{"compound": "Ti4Zr3VGe4", "space_group": "I-42m, no. 121", "method": "PET-MAD-S 1.6 (machine-learned potential)", "formation energy [eV/atom]": -0.51}
{"compound": "Ti3GaC", "space_group": "Cmcm", "system": "-2.4% uniaxial strain along [001], other dimensions held", "method": "AM05", "density of states within about 0.2 eV of the Fermi level [states/eV per atom]": 0.697}
{"compound": "ordered Sc0.75Al0.25N", "space_group": "C2/m, no. 12", "system": "under biaxial strain of +0.75% in the (001) plane", "method": "r2SCAN", "energy relative to the unstrained cell [meV/atom]": 1.595, "mean in-plane stress, positive in tension [GPa]": 3.420}
{"compound": "In5NAs4", "space_group": "R3m, no. 160", "method": "r2SCAN", "lattice constant a [Å]": 4.172, "lattice constant c [Å]": 51.27, "density [g/cm³]": 5.723, "mean distance to the nearest neighbour [Å]": 2.497}